{"compound": "Pd2TiZrSi4", "space_group": "No. 6", "system": "-2% (100) biaxial strain", "method": "r²SCAN", "lattice constant a [Å]": 5.109, "lattice constant b [Å]": 3.466, "lattice constant c [Å]": 7.004, "density [g/cm³]": 6.232, "mean distance to the nearest neighbour [Å]": 2.451, "shortest distance from Ti to its first shell of neighbours [Å]": 2.623}
{"compound": "Bi4NO4Br", "space_group": "No. 12", "system": "-3% [010] uniaxial strain", "method": "PBEsol", "lattice constant a [Å]": 11.92, "lattice constant b [Å]": 3.488, "lattice constant c [Å]": 8.635, "density [g/cm³]": 9.334, "mean distance to the nearest neighbour [Å]": 2.299, "shortest distance from O to its first shell of neighbours [Å]": 2.176}
{"compound": "VNb3S4Se4", "space_group": "P-3m1", "system": "+2% biaxial strain in the (0001) plane", "method": "PBE+D3(BJ)", "lattice constant a [Å]": 3.410, "lattice constant c [Å]": 23.28, "density [g/cm³]": 5.482, "mean distance to the nearest neighbour [Å]": 2.502, "shortest distance from Se to its first shell of neighbours [Å]": 2.496, "longest distance from Se to its first shell of neighbours [Å]": 2.600}
{"compound": "NiCoSi4", "space_group": "No. 123", "method": "PBE", "lattice constant a [Å]": 3.801, "lattice constant c [Å]": 5.390, "density [g/cm³]": 4.904, "mean distance to the nearest neighbour [Å]": 2.321}
{"compound": "AlIn2N3", "space_group": "No. 156", "system": "+2% (0001) biaxial strain", "method": "PBE", "lattice constant a [Å]": 3.485, "lattice constant c [Å]": 16.59, "density [g/cm³]": 5.685, "mean distance to the nearest neighbour [Å]": 2.050, "shortest distance from Al to its first shell of neighbours [Å]": 1.887, "longest distance from Al to its first shell of neighbours [Å]": 2.075}
{"compound": "NbW2VS8", "space_group": "No. 25", "method": "PBE+D3(BJ)", "lattice constant a [Å]": 3.189, "lattice constant b [Å]": 11.94, "lattice constant c [Å]": 5.520, "density [g/cm³]": 6.066, "mean distance to the nearest neighbour [Å]": 2.393, "shortest distance from S to its first shell of neighbours [Å]": 2.363}
{"compound": "Al8Fe3KO17", "space_group": "No. 8", "method": "PBE+U", "lattice constant a [Å]": 9.958, "lattice constant b [Å]": 5.745, "lattice constant c [Å]": 12.12, "β of the conventional cell [°]": 105.8}
{"compound": "Al3In3N5P", "space_group": "No. 156", "system": "+0.75% (0001) biaxial strain", "method": "r²SCAN", "lattice constant a [Å]": 3.466, "lattice constant c [Å]": 16.81, "density [g/cm³]": 4.998, "mean distance to the nearest neighbour [Å]": 2.007, "shortest distance from N to its first shell of neighbours [Å]": 1.859, "longest distance from N to its first shell of neighbours [Å]": 2.195}
{"compound": "InAlSc8N10", "space_group": "No. 10", "system": "+1.5% (001) biaxial strain", "method": "LDA", "lattice constant a [Å]": 5.513, "lattice constant b [Å]": 3.182, "lattice constant c [Å]": 12.71, "density [g/cm³]": 4.825, "mean distance to the nearest neighbour [Å]": 2.198, "shortest distance from In to its first shell of neighbours [Å]": 2.254}
{"compound": "indium(I) chloride (InCl)", "space_group": "No. 63", "system": "+1.2% [010] uniaxial strain", "method": "PBEsol", "lattice constant a [Å]": 4.236, "lattice constant b [Å]": 12.03, "lattice constant c [Å]": 4.347, "density [g/cm³]": 4.504, "mean distance to the nearest neighbour [Å]": 2.839, "shortest distance from In to its first shell of neighbours [Å]": 2.839, "measured": "unstrained InCl (red, Cmcm): density = 4.18 g/cm³ (298 K)"}
{"compound": "SiO2", "space_group": "P6222", "method": "r²SCAN", "lattice constant a [Å]": 5.062, "lattice constant c [Å]": 5.545, "density [g/cm³]": 2.433, "mean distance to the nearest neighbour [Å]": 1.609, "measured": "a = 4.997, c = 5.455 Å (β-quartz), density = 2.533 g/cm³ (high quartz (hexagonal, called α in source), high-temperature form)"}
{"compound": "TiSc2SiO7", "space_group": "No. 8", "system": "+0.5% [100] uniaxial strain", "method": "PBEsol", "lattice constant a [Å]": 6.434, "lattice constant b [Å]": 8.648, "lattice constant c [Å]": 4.946, "density [g/cm³]": 3.425, "mean distance to the nearest neighbour [Å]": 1.779, "shortest distance from Si to its first shell of neighbours [Å]": 1.631}
{"compound": "IrTiO4", "space_group": "No. 65", "method": "PBE", "lattice constant a [Å]": 6.473, "lattice constant b [Å]": 6.519, "lattice constant c [Å]": 3.086, "density [g/cm³]": 7.755, "mean distance to the nearest neighbour [Å]": 1.988, "shortest distance from O to its first shell of neighbours [Å]": 1.986}
{"compound": "Cu12Sn3Sb", "space_group": "Pmm2", "method": "r²SCAN", "lattice constant a [Å]": 5.454, "lattice constant b [Å]": 8.521, "lattice constant c [Å]": 4.882, "density [g/cm³]": 9.080, "mean distance to the nearest neighbour [Å]": 2.614, "shortest distance from Cu to its first shell of neighbours [Å]": 2.576}
{"compound": "Al5HfCaSb5", "space_group": "No. 8", "system": "-0.5% (010) biaxial strain", "method": "PBEsol", "lattice constant a [Å]": 13.77, "lattice constant b [Å]": 4.011, "lattice constant c [Å]": 10.94, "density [g/cm³]": 5.904, "mean distance to the nearest neighbour [Å]": 2.814, "shortest distance from Sb to its first shell of neighbours [Å]": 2.690}
{"compound": "InCd3", "space_group": "No. 71", "system": "+1.6% [100] uniaxial strain", "method": "PBEsol", "lattice constant a [Å]": 2.972, "lattice constant b [Å]": 5.533, "lattice constant c [Å]": 11.04, "density [g/cm³]": 8.270, "mean distance to the nearest neighbour [Å]": 2.972, "shortest distance from In to its first shell of neighbours [Å]": 2.972}